Simulation summary

Sr2CuO2Br (R-3m), (10-14) surface / r²SCAN+rVV10 / ionization energy: 3.85 eV